OH-terminated amorphous HfO$_2$ (6.7 OH nm⁻²), reaction C4H9S* → C4H8 + S* + H* at a full inhibitor layer of butanethiol (bound by BuSH + OH* → C4H9S* + H2O; 3.3 per nm²), surface cell area 1.19 nm²; transition-state theory on ωB97M-V//r2SCAN+rVV10 (remark: r2SCAN+rVV10 missed its lab check on layers' densities and losses; one patch of a glass that a learned potential made; with estimated vibrations); base-10 logarithm of the forward rate constant in s⁻¹ at 250 °C -9.7